Relaxed structures from a DFT study of Ca on Mo's site in free-standing monolayer 2H-MoS2

They can include metastable forms and reference structures, such as a clean host or a free molecule. Learned potentials proposed many of the starting structures, and made any amorphous part.

A slab (CaMo35S72, charge +2), relaxed in r2SCAN+rVV10:
108
Lattice="19.0338 0 0 -9.5169 16.4837 0 0 0 19" pbc="T T F"
S 6.35 1.84 7.946
S 9.516 1.838 7.945
S 12.681 1.84 7.948
S -0.002 2.11 7.906
S 4.769 4.576 7.943
S 7.934 4.579 7.946
S 11.097 4.579 7.947
S 14.261 4.577 7.946
S -1.615 4.692 7.933
S 1.611 4.691 7.932
S 6.35 7.321 7.941
S 9.515 7.319 7.946
S 12.68 7.32 7.943
S -3.185 7.35 7.942
S -0.002 7.371 7.937
S 3.181 7.35 7.94
S -4.743 10.05 7.943
S -1.582 10.076 7.94
S 1.578 10.077 7.94
S 4.74 10.051 7.942
S 7.935 10.062 7.945
S 11.095 10.062 7.946
S -6.26 12.739 7.936
S 6.256 12.74 7.936
S -3.134 12.796 7.941
S -0.002 12.813 7.942
S 3.13 12.797 7.941
S -7.688 15.424 7.908
S 7.685 15.426 7.909
S -4.647 15.531 7.936
S 4.643 15.532 7.937
S -1.56 15.562 7.945
S 1.557 15.563 7.946
S 3.142 1.812 7.972
S 15.887 1.813 7.973
S 9.515 12.853 7.974
Mo 6.39 0.002 9.506
Mo 9.515 0.006 9.508
Mo 12.64 0.002 9.508
Mo 4.756 2.745 9.503
Mo 7.934 2.749 9.505
Mo 11.096 2.749 9.507
Mo 14.274 2.745 9.505
Mo -1.592 2.906 9.501
Mo 1.588 2.906 9.501
Mo 3.197 5.532 9.502
Mo 6.348 5.496 9.503
Mo 9.515 5.493 9.505
Mo 12.682 5.496 9.505
Mo 15.833 5.532 9.504
Mo -0.002 5.562 9.502
Mo 4.763 8.236 9.503
Mo 7.929 8.234 9.504
Mo 11.101 8.234 9.505
Mo 14.267 8.236 9.506
Mo -1.591 8.261 9.504
Mo 1.587 8.261 9.503
Mo 6.323 10.945 9.505
Mo 12.708 10.945 9.506
Mo -3.158 10.975 9.507
Mo -0.002 10.987 9.506
Mo 3.154 10.975 9.506
Mo 9.515 10.988 9.505
Mo -7.795 13.651 9.504
Mo -4.7 13.7 9.507
Mo -1.569 13.727 9.508
Mo 1.565 13.727 9.508
Mo 4.696 13.7 9.507
Mo 7.791 13.651 9.505
Mo -6.205 16.404 9.504
Mo 6.202 16.405 9.504
Ca 9.516 16.481 9.49
S 3.141 1.814 11.033
S 15.89 1.814 11.034
S 9.515 12.853 11.035
S 6.347 1.842 11.064
S 9.514 1.839 11.069
S 12.682 1.841 11.066
S -0.001 2.103 11.091
S 4.768 4.577 11.062
S 7.932 4.58 11.063
S 11.096 4.581 11.064
S 14.262 4.577 11.064
S -1.613 4.69 11.072
S 1.61 4.69 11.071
S -3.184 7.349 11.067
S 3.181 7.349 11.065
S 6.35 7.32 11.066
S 9.514 7.32 11.063
S 12.68 7.32 11.068
S -0.001 7.369 11.069
S -4.744 10.05 11.069
S 4.74 10.049 11.067
S -1.581 10.074 11.071
S 1.578 10.074 11.07
S 7.935 10.061 11.064
S 11.094 10.062 11.065
S -6.262 12.74 11.076
S 6.258 12.74 11.076
S -3.135 12.796 11.073
S -0.002 12.811 11.073
S 3.131 12.795 11.073
S -7.695 15.43 11.094
S 7.693 15.43 11.094
S -4.65 15.533 11.076
S 4.647 15.533 11.076
S -1.561 15.563 11.07
S 1.557 15.563 11.071

A slab (CaMo35S72, net moment 2 μB), relaxed in r2SCAN+rVV10:
108
Lattice="19.0338 0 0 -9.5169 16.4837 0 0 0 19" pbc="T T F"
S 6.351 1.838 7.941
S 9.519 1.838 7.939
S 12.688 1.838 7.941
S 0.002 2.096 7.906
S 4.768 4.58 7.94
S 7.936 4.581 7.939
S 11.103 4.581 7.939
S 14.271 4.58 7.94
S -1.607 4.684 7.933
S 1.612 4.684 7.933
S 6.352 7.324 7.939
S 9.519 7.324 7.939
S 12.687 7.324 7.939
S -3.177 7.353 7.934
S 0.002 7.371 7.931
S 3.182 7.353 7.934
S -4.737 10.055 7.934
S -1.577 10.078 7.933
S 1.582 10.078 7.932
S 4.742 10.055 7.933
S 7.936 10.068 7.94
S 11.102 10.068 7.94
S -6.264 12.749 7.933
S 6.269 12.749 7.933
S -3.132 12.799 7.931
S 0.002 12.814 7.933
S 3.136 12.799 7.931
S -7.699 15.437 7.905
S 7.704 15.437 7.905
S -4.654 15.537 7.933
S 4.659 15.537 7.933
S -1.558 15.562 7.934
S 1.563 15.562 7.934
S 3.15 1.817 7.97
S 15.89 1.818 7.97
S 9.52 12.851 7.97
Ca 0.003 0.001 9.504
Mo 6.397 -0.002 9.497
Mo 9.519 0.002 9.496
Mo 12.642 -0.001 9.497
Mo 4.761 2.748 9.497
Mo 14.278 2.748 9.497
Mo 7.936 2.752 9.496
Mo 11.103 2.752 9.496
Mo -1.583 2.89 9.498
Mo 1.589 2.889 9.498
Mo -3.193 5.54 9.497
Mo 3.198 5.54 9.496
Mo 6.351 5.496 9.496
Mo 9.519 5.495 9.496
Mo 12.687 5.496 9.496
Mo 0.002 5.568 9.497
Mo -4.757 8.242 9.496
Mo 4.762 8.242 9.496
Mo 7.935 8.239 9.496
Mo 11.104 8.238 9.496
Mo -1.585 8.263 9.496
Mo 1.59 8.263 9.496
Mo -6.315 10.948 9.497
Mo 6.32 10.948 9.496
Mo -3.153 10.978 9.496
Mo 0.002 10.99 9.496
Mo 3.158 10.978 9.496
Mo 9.519 10.99 9.497
Mo -7.806 13.667 9.498
Mo -4.693 13.701 9.497
Mo -1.565 13.728 9.496
Mo 1.57 13.728 9.496
Mo 4.698 13.701 9.496
Mo 7.811 13.666 9.498
Mo -6.22 16.414 9.499
Mo 6.224 16.413 9.498
S 3.151 1.818 11.026
S 15.889 1.818 11.026
S 9.519 12.849 11.026
S 6.352 1.838 11.053
S 9.519 1.838 11.053
S 12.687 1.838 11.053
S 0.002 2.101 11.094
S 4.768 4.581 11.053
S 7.936 4.581 11.053
S 11.102 4.581 11.053
S 14.27 4.58 11.053
S -1.608 4.686 11.061
S 1.612 4.685 11.061
S 6.352 7.324 11.053
S 9.519 7.323 11.053
S 12.687 7.324 11.053
S -3.177 7.353 11.059
S 0.003 7.372 11.061
S 3.182 7.353 11.058
S -4.737 10.055 11.059
S -1.577 10.078 11.059
S 1.582 10.078 11.059
S 4.742 10.055 11.058
S 7.936 10.067 11.052
S 11.103 10.067 11.053
S -6.262 12.748 11.061
S 6.267 12.748 11.061
S -3.131 12.799 11.061
S 0.003 12.813 11.059
S 3.136 12.799 11.061
S -7.696 15.434 11.095
S 7.701 15.434 11.094
S -4.652 15.536 11.061
S 4.657 15.536 11.061
S -1.557 15.562 11.059
S 1.562 15.562 11.059

A slab (CaMo35S72), relaxed in r2SCAN+rVV10:
108
Lattice="19.0338 0 0 -9.5169 16.4837 0 0 0 19" pbc="T T F"
S 6.336 1.835 7.942
S 9.513 1.835 7.94
S 12.676 1.835 7.938
S 0.009 2.113 7.903
S 4.757 4.569 7.942
S 7.927 4.576 7.941
S 11.096 4.58 7.939
S 14.263 4.582 7.943
S -1.614 4.676 7.939
S 1.604 4.707 7.925
S 6.346 7.32 7.94
S 9.514 7.319 7.939
S 12.682 7.322 7.939
S -3.18 7.353 7.933
S -0.002 7.376 7.932
S 3.181 7.356 7.936
S -4.739 10.053 7.933
S -1.577 10.078 7.933
S 1.584 10.083 7.933
S 4.744 10.061 7.934
S 7.927 10.06 7.938
S 11.1 10.061 7.943
S -6.274 12.748 7.939
S -3.13 12.793 7.931
S 0.007 12.814 7.933
S 3.147 12.806 7.931
S 6.29 12.762 7.942
S -7.681 15.434 7.903
S -4.638 15.519 7.924
S 4.68 15.55 7.942
S 7.744 15.46 7.916
S -1.555 15.56 7.936
S 1.568 15.561 7.934
S 3.11 1.795 7.987
S 15.869 1.841 7.959
S 9.529 12.822 7.959
Ca 0.034 0.018 9.503
Mo 9.521 0 9.496
Mo 12.644 0.001 9.497
Mo 4.742 2.737 9.498
Mo 7.926 2.746 9.497
Mo 14.263 2.745 9.497
Mo 11.096 2.751 9.497
Mo -1.625 2.87 9.499
Mo 1.553 2.931 9.499
Mo -3.196 5.543 9.497
Mo 3.192 5.539 9.497
Mo 6.341 5.49 9.497
Mo 9.512 5.491 9.496
Mo 12.679 5.496 9.497
Mo 0 5.573 9.498
Mo 4.76 8.245 9.496
Mo 7.931 8.233 9.497
Mo 11.1 8.232 9.497
Mo 14.274 8.241 9.496
Mo -1.589 8.264 9.496
Mo 1.588 8.268 9.496
Mo -6.314 10.944 9.497
Mo 6.323 10.949 9.497
Mo -3.154 10.975 9.496
Mo 0.004 10.991 9.496
Mo 3.162 10.985 9.496
Mo 9.509 10.979 9.497
Mo -7.843 13.641 9.499
Mo -4.69 13.696 9.498
Mo -1.562 13.724 9.496
Mo 1.577 13.729 9.496
Mo 4.709 13.707 9.497
Mo 7.854 13.689 9.498
Mo -6.201 16.362 9.499
Mo 6.265 16.44 9.498
Mo -3.123 16.477 9.497
S 3.111 1.796 11.011
S 15.868 1.841 11.038
S 9.529 12.821 11.038
S 6.337 1.835 11.053
S 9.513 1.835 11.053
S 12.675 1.835 11.056
S 0.008 2.116 11.097
S 4.758 4.57 11.053
S 7.927 4.577 11.053
S 11.095 4.58 11.054
S 14.262 4.582 11.051
S -1.614 4.677 11.056
S 1.605 4.709 11.071
S 6.346 7.32 11.053
S 9.514 7.318 11.054
S 12.682 7.322 11.054
S -3.18 7.353 11.06
S -0.002 7.377 11.062
S 3.181 7.357 11.058
S -4.738 10.052 11.06
S -1.577 10.078 11.059
S 1.584 10.083 11.059
S 4.744 10.06 11.059
S 7.927 10.059 11.056
S 11.1 10.06 11.051
S -6.273 12.747 11.056
S -3.129 12.793 11.062
S 0.008 12.813 11.059
S 3.146 12.805 11.062
S 6.289 12.761 11.053
S -7.679 15.432 11.097
S -4.636 15.519 11.071
S 4.679 15.549 11.053
S 7.741 15.458 11.083
S -1.554 15.559 11.058
S 1.568 15.561 11.059

A slab (CaMo35S72, charge +1, net moment 1 μB), relaxed in r2SCAN+rVV10:
108
Lattice="19.0338 0 0 -9.5169 16.4837 0 0 0 19" pbc="T T F"
S 6.357 1.84 7.942
S 9.52 1.84 7.941
S 12.69 1.842 7.944
S -0.004 2.092 7.907
S 4.772 4.585 7.942
S 7.939 4.583 7.942
S 11.103 4.582 7.942
S 14.269 4.58 7.941
S -1.608 4.688 7.933
S 1.614 4.675 7.938
S 6.354 7.324 7.941
S 9.519 7.324 7.943
S 12.686 7.324 7.941
S -3.178 7.351 7.938
S 0.003 7.369 7.934
S 3.183 7.351 7.936
S -4.739 10.055 7.938
S -1.577 10.078 7.936
S 1.581 10.076 7.936
S 4.742 10.051 7.937
S 7.941 10.069 7.944
S 11.101 10.068 7.942
S -6.259 12.746 7.932
S 6.257 12.741 7.93
S -3.133 12.801 7.934
S 0 12.814 7.936
S 3.133 12.797 7.935
S -7.705 15.431 7.907
S 7.686 15.425 7.905
S -4.66 15.543 7.938
S 4.646 15.532 7.931
S -1.559 15.564 7.937
S 1.559 15.564 7.937
S 3.168 1.827 7.963
S 15.892 1.806 7.973
S 9.511 12.863 7.975
Mo 6.396 0.001 9.5
Mo 9.518 0.005 9.5
Mo 12.641 0.001 9.5
Mo 4.769 2.753 9.5
Mo 7.939 2.754 9.5
Mo 11.103 2.751 9.5
Mo 14.283 2.75 9.5
Mo -1.572 2.898 9.5
Mo 1.605 2.871 9.499
Mo -3.195 5.534 9.5
Mo 3.2 5.538 9.5
Mo 6.355 5.498 9.5
Mo 9.521 5.496 9.5
Mo 12.688 5.496 9.5
Mo 0.002 5.564 9.499
Mo -4.759 8.241 9.5
Mo 4.764 8.239 9.5
Mo 7.934 8.239 9.5
Mo 11.104 8.239 9.5
Mo -1.585 8.262 9.5
Mo 1.59 8.26 9.5
Mo -6.321 10.949 9.5
Mo 6.322 10.947 9.5
Mo -3.153 10.979 9.5
Mo 0.002 10.99 9.5
Mo 3.157 10.976 9.5
Mo 9.523 10.995 9.5
Mo -7.789 13.671 9.5
Mo -4.697 13.702 9.5
Mo -1.568 13.73 9.5
Mo 1.567 13.729 9.5
Mo 4.697 13.7 9.5
Mo 7.788 13.653 9.501
Mo -6.226 16.437 9.5
Mo 6.203 16.405 9.499
Ca 9.516 16.481 9.499
S 3.168 1.827 11.037
S 15.893 1.805 11.026
S 9.511 12.862 11.026
S 6.357 1.84 11.058
S 9.52 1.84 11.059
S 12.69 1.842 11.056
S -0.004 2.092 11.092
S 4.772 4.585 11.058
S 7.939 4.583 11.058
S 11.103 4.582 11.057
S 14.27 4.58 11.058
S -1.607 4.688 11.067
S 1.614 4.674 11.061
S 6.354 7.324 11.059
S 9.519 7.324 11.057
S 12.686 7.324 11.059
S -3.178 7.351 11.061
S 0.003 7.369 11.065
S 3.183 7.351 11.063
S -4.739 10.055 11.062
S -1.577 10.078 11.064
S 1.581 10.076 11.064
S 4.742 10.051 11.062
S 7.941 10.068 11.056
S 11.101 10.068 11.059
S -6.258 12.746 11.068
S 6.257 12.74 11.07
S -3.133 12.801 11.066
S 0 12.814 11.064
S 3.133 12.797 11.065
S -7.705 15.432 11.093
S 7.687 15.425 11.095
S -4.66 15.543 11.062
S 4.647 15.532 11.069
S -1.559 15.564 11.063
S 1.559 15.564 11.063

A slab (CaMo35S72, charge +1, net moment 1 μB), relaxed in HSE06:
108
Lattice="18.902 0 0 -9.451 16.3696 0 0 0 19" pbc="T T F"
S 9.452 1.826 7.95
S -0.01 2.094 7.912
S 14.168 4.547 7.949
S 1.601 4.645 7.945
S 7.882 4.55 7.95
S -1.599 4.663 7.939
S -3.159 7.301 7.947
S 0.001 7.319 7.942
S 3.158 7.299 7.945
S 6.307 7.272 7.949
S 12.596 7.272 7.95
S -4.708 9.983 7.947
S -1.569 10.007 7.944
S 1.566 10.005 7.944
S 4.705 9.979 7.946
S 11.022 9.996 7.95
S 6.203 12.647 7.935
S -6.211 12.653 7.939
S -3.111 12.71 7.943
S -0.003 12.724 7.944
S 3.104 12.705 7.943
S -7.641 15.313 7.912
S 7.613 15.308 7.913
S -4.628 15.433 7.945
S 4.603 15.418 7.935
S -1.551 15.455 7.945
S 1.544 15.455 7.946
S 3.147 1.816 7.972
S 6.313 1.826 7.951
S 12.599 1.829 7.952
S 15.782 1.789 7.986
S 11.023 4.549 7.951
S 4.739 4.554 7.951
S 9.451 7.272 7.951
S 7.884 9.997 7.952
S 9.442 12.774 7.986
Ca 0.001 0 9.499
Mo 6.35 -0.001 9.501
Mo 9.449 0.004 9.501
Mo 4.737 2.735 9.5
Mo 7.883 2.734 9.501
Mo 11.023 2.731 9.5
Mo 14.179 2.732 9.5
Mo -1.56 2.892 9.5
Mo 1.598 2.858 9.5
Mo -3.175 5.496 9.5
Mo -0.001 5.528 9.5
Mo 3.175 5.5 9.5
Mo 6.31 5.459 9.5
Mo 9.452 5.457 9.501
Mo 12.597 5.457 9.501
Mo -1.577 8.205 9.5
Mo 1.577 8.203 9.5
Mo 4.728 8.18 9.5
Mo 7.877 8.181 9.5
Mo 11.025 8.181 9.501
Mo 14.173 8.182 9.5
Mo -6.278 10.872 9.5
Mo -3.134 10.902 9.5
Mo -0.001 10.912 9.5
Mo 3.131 10.897 9.5
Mo 6.273 10.87 9.5
Mo 9.455 10.914 9.5
Mo 7.717 13.548 9.501
Mo -7.725 13.572 9.5
Mo -4.664 13.604 9.5
Mo -1.558 13.634 9.5
Mo 1.552 13.632 9.5
Mo 4.656 13.601 9.5
Mo -6.176 16.324 9.5
Mo 6.141 16.28 9.5
Mo 3.1 16.367 9.5
S 3.147 1.816 11.028
S 6.313 1.826 11.05
S 12.599 1.829 11.048
S 15.783 1.789 11.015
S 4.738 4.554 11.05
S 7.883 9.997 11.048
S 9.442 12.774 11.015
S 9.452 1.826 11.052
S -0.01 2.094 11.088
S 11.023 4.549 11.05
S 14.168 4.547 11.051
S 1.601 4.644 11.056
S 7.882 4.551 11.051
S -1.599 4.663 11.062
S -3.159 7.3 11.054
S 0.001 7.319 11.058
S 3.158 7.299 11.056
S 6.307 7.272 11.051
S 9.451 7.272 11.05
S 12.596 7.272 11.051
S -4.708 9.983 11.054
S -1.569 10.007 11.057
S 1.566 10.004 11.056
S 4.705 9.979 11.055
S 11.022 9.996 11.051
S 6.203 12.647 11.066
S -6.212 12.653 11.062
S -3.111 12.71 11.058
S -0.003 12.723 11.057
S 3.104 12.705 11.058
S -7.642 15.313 11.088
S 7.614 15.308 11.087
S -4.628 15.433 11.056
S 4.604 15.418 11.065
S -1.551 15.455 11.056
S 1.544 15.455 11.055

A slab (CaMo35S72, net moment 2 μB), relaxed in HSE06:
108
Lattice="18.902 0 0 -9.451 16.3696 0 0 0 19" pbc="T T F"
S 9.451 1.824 7.949
S -0.001 2.099 7.912
S 7.879 4.549 7.95
S 11.023 4.549 7.95
S -1.599 4.657 7.942
S 1.599 4.656 7.941
S -3.158 7.302 7.944
S 0 7.322 7.941
S 3.158 7.302 7.944
S 6.305 7.273 7.95
S 9.451 7.271 7.95
S 12.597 7.272 7.95
S -4.706 9.983 7.944
S -1.568 10.007 7.943
S 1.568 10.008 7.943
S 4.706 9.984 7.944
S -6.218 12.656 7.942
S -3.11 12.708 7.941
S 0 12.723 7.943
S 3.11 12.708 7.941
S 6.218 12.656 7.941
S -7.632 15.319 7.911
S 7.633 15.32 7.912
S -4.619 15.426 7.942
S 4.618 15.426 7.941
S -1.548 15.453 7.944
S 1.548 15.453 7.944
S 3.126 1.804 7.981
S 6.306 1.825 7.951
S 12.597 1.825 7.95
S 15.777 1.804 7.981
S 4.733 4.548 7.951
S 14.169 4.548 7.951
S 7.878 9.996 7.951
S 11.023 9.996 7.951
S 9.452 12.76 7.981
Ca 0.001 -0.001 9.502
Mo 9.451 0.001 9.498
Mo 4.727 2.729 9.499
Mo 7.879 2.732 9.498
Mo 11.023 2.732 9.498
Mo 14.175 2.729 9.498
Mo -1.575 2.879 9.499
Mo 1.577 2.878 9.499
Mo -3.173 5.502 9.499
Mo 0 5.532 9.499
Mo 3.173 5.502 9.499
Mo 6.306 5.457 9.498
Mo 9.451 5.456 9.499
Mo 12.597 5.457 9.499
Mo -4.726 8.184 9.499
Mo -1.577 8.206 9.499
Mo 1.577 8.206 9.499
Mo 4.726 8.184 9.498
Mo 7.878 8.18 9.499
Mo 11.024 8.18 9.499
Mo -6.272 10.87 9.499
Mo -3.133 10.901 9.499
Mo 0 10.913 9.499
Mo 3.133 10.901 9.498
Mo 6.272 10.87 9.499
Mo 9.451 10.911 9.499
Mo -7.747 13.565 9.499
Mo -4.66 13.603 9.499
Mo -1.556 13.632 9.498
Mo 1.556 13.632 9.498
Mo 4.66 13.603 9.498
Mo 7.747 13.566 9.499
Mo -6.17 16.296 9.5
Mo 6.171 16.294 9.498
Mo -3.099 16.366 9.499
Mo 3.099 16.366 9.498
S 3.127 1.805 11.017
S 6.306 1.825 11.046
S 9.451 1.824 11.047
S 12.596 1.825 11.046
S 15.777 1.804 11.016
S 4.733 4.549 11.047
S 7.879 4.549 11.047
S 11.023 4.549 11.047
S 14.169 4.548 11.047
S 6.305 7.273 11.047
S 9.451 7.271 11.047
S 12.597 7.272 11.048
S 7.878 9.996 11.047
S 11.023 9.996 11.047
S 9.451 12.759 11.018
S -0.001 2.101 11.088
S -1.599 4.658 11.056
S 1.599 4.657 11.056
S -3.158 7.302 11.053
S 0 7.322 11.056
S 3.158 7.302 11.053
S -4.706 9.983 11.053
S -1.568 10.008 11.054
S 1.568 10.008 11.054
S 4.706 9.983 11.053
S -6.218 12.656 11.056
S -3.11 12.708 11.056
S 0 12.723 11.054
S 3.11 12.708 11.056
S 6.217 12.656 11.056
S -7.631 15.319 11.089
S 7.631 15.32 11.088
S -4.618 15.426 11.056
S 4.618 15.426 11.056
S -1.548 15.453 11.053
S 1.548 15.453 11.053

A slab (CaMo35S72), relaxed in HSE06:
108
Lattice="18.902 0 0 -9.451 16.3696 0 0 0 19" pbc="T T F"
S 0.01 2.124 7.909
S 1.595 4.685 7.945
S 3.121 12.714 7.949
S -7.606 15.316 7.909
S 7.676 15.344 7.918
S -4.596 15.408 7.943
S 3.09 1.783 8.008
S 6.293 1.823 7.967
S 9.444 1.823 7.964
S 12.582 1.824 7.955
S 15.755 1.835 7.968
S 4.725 4.539 7.968
S 7.872 4.545 7.968
S 11.017 4.55 7.963
S 14.162 4.555 7.963
S -1.603 4.652 7.957
S -3.158 7.305 7.958
S -0.002 7.329 7.957
S 3.158 7.307 7.962
S 6.3 7.267 7.966
S 9.448 7.266 7.964
S 12.595 7.272 7.964
S -4.704 9.982 7.958
S -1.566 10.008 7.96
S 1.571 10.012 7.959
S 4.708 9.987 7.955
S 7.871 9.984 7.957
S 11.025 9.987 7.964
S -6.225 12.654 7.957
S -3.105 12.702 7.956
S 0.006 12.723 7.958
S 6.242 12.666 7.952
S 9.466 12.725 7.969
S 4.639 15.441 7.951
S -1.544 15.451 7.96
S 1.553 15.453 7.953
Ca 0.037 0.02 9.486
Mo 9.455 -0.001 9.511
Mo 12.555 0.001 9.504
Mo 4.71 2.719 9.514
Mo 7.87 2.727 9.515
Mo 11.018 2.733 9.51
Mo 14.161 2.726 9.504
Mo -1.619 2.855 9.502
Mo 1.541 2.921 9.508
Mo -3.174 5.506 9.51
Mo 0 5.538 9.512
Mo 3.169 5.503 9.515
Mo 6.297 5.451 9.516
Mo 9.446 5.453 9.515
Mo 12.591 5.458 9.512
Mo -1.578 8.208 9.515
Mo 1.577 8.211 9.515
Mo 4.727 8.188 9.514
Mo 7.875 8.174 9.513
Mo 11.022 8.174 9.513
Mo 14.175 8.184 9.514
Mo -6.269 10.868 9.51
Mo -3.132 10.898 9.514
Mo 0.004 10.915 9.515
Mo 3.139 10.909 9.51
Mo 6.278 10.872 9.506
Mo 9.442 10.9 9.505
Mo -7.789 13.538 9.502
Mo -4.655 13.6 9.511
Mo -1.551 13.629 9.513
Mo 1.566 13.634 9.509
Mo 4.675 13.612 9.501
Mo 7.797 13.592 9.496
Mo -6.15 16.243 9.507
Mo 6.218 16.325 9.495
Mo -3.101 16.362 9.513
S 3.084 1.78 11.011
S 15.758 1.827 11.031
S 6.246 12.674 11.049
S 9.461 12.732 11.032
S 4.648 15.443 11.048
S 6.292 1.821 11.062
S 9.448 1.821 11.061
S 12.589 1.82 11.056
S 0.006 2.11 11.091
S 4.724 4.537 11.063
S 7.873 4.544 11.064
S 11.02 4.547 11.062
S 14.164 4.547 11.054
S -1.604 4.642 11.059
S 1.592 4.678 11.079
S -3.159 7.301 11.069
S -0.003 7.326 11.072
S 3.159 7.307 11.068
S 6.302 7.27 11.063
S 9.448 7.268 11.063
S 12.594 7.271 11.062
S -4.708 9.983 11.069
S -1.566 10.009 11.07
S 1.575 10.015 11.069
S 4.712 9.994 11.065
S 7.871 9.991 11.058
S 11.021 9.992 11.055
S -6.232 12.659 11.059
S -3.108 12.704 11.071
S 0.01 12.726 11.068
S 3.129 12.72 11.064
S -7.62 15.32 11.091
S 7.681 15.348 11.065
S -4.603 15.408 11.078
S -1.542 15.452 11.066
S 1.56 15.454 11.063

A slab (CaMo35S72), relaxed in HSE06:
108
Lattice="18.902 0 0 -9.451 16.3696 0 0 0 19" pbc="T T F"
S -0.008 2.1 7.914
S -1.597 4.668 7.94
S 1.601 4.651 7.942
S -3.158 7.305 7.946
S 0.002 7.324 7.942
S 3.158 7.302 7.944
S -4.708 9.987 7.945
S -1.57 10.01 7.944
S 1.567 10.008 7.944
S 4.706 9.983 7.945
S -6.227 12.663 7.946
S -3.115 12.712 7.943
S -0.002 12.724 7.944
S 3.109 12.706 7.942
S 6.224 12.657 7.942
S -7.646 15.327 7.902
S 7.628 15.326 7.914
S -4.629 15.43 7.946
S 4.61 15.418 7.94
S -1.551 15.453 7.945
S 1.546 15.453 7.946
S 3.14 1.807 7.977
S 6.31 1.824 7.952
S 9.454 1.823 7.951
S 12.603 1.824 7.952
S 15.793 1.795 7.99
S 7.882 4.548 7.95
S 11.027 4.547 7.951
S 14.173 4.543 7.952
S 4.736 4.551 7.951
S 6.306 7.272 7.951
S 9.453 7.27 7.95
S 12.599 7.271 7.951
S 7.877 9.993 7.952
S 11.026 9.993 7.952
S 9.456 12.746 7.977
Mo 9.449 0.001 9.5
Mo 4.732 2.731 9.499
Mo 7.883 2.732 9.499
Mo 11.028 2.729 9.5
Mo 14.182 2.725 9.5
Mo -1.556 2.896 9.5
Mo 1.594 2.868 9.5
Mo -3.172 5.503 9.5
Mo 0.001 5.535 9.5
Mo 3.174 5.504 9.499
Mo 6.308 5.457 9.499
Mo 9.454 5.455 9.5
Mo 12.601 5.455 9.5
Mo -4.727 8.186 9.5
Mo -1.576 8.208 9.5
Mo 1.578 8.207 9.499
Mo 4.726 8.184 9.499
Mo 7.879 8.178 9.499
Mo 11.026 8.177 9.5
Mo -6.273 10.872 9.5
Mo -3.135 10.903 9.5
Mo -0.001 10.914 9.5
Mo 3.133 10.9 9.5
Mo 6.272 10.869 9.5
Mo 9.452 10.905 9.5
Mo -7.765 13.568 9.5
Mo -4.666 13.607 9.5
Mo -1.559 13.633 9.5
Mo 1.555 13.63 9.5
Mo 4.659 13.601 9.5
Mo 7.764 13.555 9.5
Mo -6.183 16.31 9.5
Mo 6.165 16.269 9.5
Ca -9.445 16.366 9.501
Mo -3.101 16.366 9.499
Mo 3.099 16.365 9.5
S 3.14 1.807 11.023
S 6.31 1.824 11.047
S 9.454 1.823 11.049
S 12.603 1.824 11.048
S 15.793 1.795 11.01
S 7.882 4.548 11.049
S 11.026 4.547 11.048
S 14.173 4.544 11.048
S 4.736 4.551 11.047
S 6.306 7.272 11.048
S 9.453 7.269 11.049
S 12.599 7.271 11.049
S 7.877 9.992 11.047
S 11.026 9.993 11.048
S 9.456 12.746 11.023
S -0.007 2.1 11.086
S -1.596 4.668 11.06
S 1.602 4.651 11.057
S -3.158 7.305 11.053
S 0.002 7.324 11.057
S 3.158 7.302 11.054
S -4.708 9.987 11.055
S -1.57 10.01 11.055
S 1.567 10.008 11.055
S 4.706 9.983 11.054
S -6.227 12.663 11.054
S -3.115 12.712 11.057
S -0.002 12.724 11.055
S 3.109 12.706 11.057
S 6.224 12.657 11.057
S -7.645 15.327 11.098
S 7.628 15.326 11.087
S -4.629 15.431 11.054
S 4.61 15.418 11.06
S -1.552 15.453 11.054
S 1.545 15.453 11.054
